Simulation summary

Ru2SnSeS2 in Pc
functional: DFT (PBEsol)
distance from sulfur to the closest atom in its first coordination shell: 2.255 Å
maximum distance from S to its first-shell neighbors: 2.541 Å

Sc2S3 in C2/m
functional: DFT (PBE)
distance from sulfur to the closest atom in its first coordination shell: 2.556 Å
maximum distance from S to its first-shell neighbors: 2.647 Å

As4SeS in Pc
functional: r2SCAN+D3(BJ)
distance from sulfur to the closest atom in its first coordination shell: 2.224 Å
maximum distance from S to its first-shell neighbors: 2.224 Å

Pb2STe in C2/m
functional: DFT (PBEsol)
distance from sulfur to the closest atom in its first coordination shell: 2.898 Å
maximum distance from S to its first-shell neighbors: 3.102 Å